formula  case  theory  remark  result
reaction Ni(acac)2* → Ni(CH3C(O)CC(CH3)O)(acac)* + H* on Al/Ni-terminated NiAl(110) precovered with 21.9 Ni per nm²  1.64 nm² cell, acac: acetylacetonate  r2SCAN+rVV10//rev-vdW-DF2  the same calculation in rev-vdW-DF2 missed its lab check on clean surfaces' barriers; may include the slab's own magnetism; the program warned about an electronic state; the surface itself rearranges  activation energy from the adsorbed reactant 1.01 eV
surface reaction SiCl<sub>2</sub>(ads) → SiCl(ads) + Cl(ads) on C49-TiSi<sub>2</sub>(021) with Si termination (lattice parameters a < c < b)  -  RPBE//rev-vdW-DF2  -  activation energy from the adsorbed reactant 0.66 eV; apparent activation energy relative to the gas-phase reactant -0.82 eV
SiClF<sub>2</sub>(ads) → SiClF(ads) + F(ads) on Si-terminated NiSi<sub>2</sub>(111)  -  optB88-vdW//rev-vdW-DF2  the same calculation in rev-vdW-DF2 missed its lab check  activation energy from the adsorbed reactant 1.07 eV
MoOBr<sub>3</sub>* → MoBr<sub>3</sub>* + O* on Mo(110)  -  optB88-vdW//rev-vdW-DF2  the same calculation in rev-vdW-DF2 missed its lab check; a reactant or product has no intact minimum; further bonds break past the saddle  activation energy from the adsorbed reactant 0.65 eV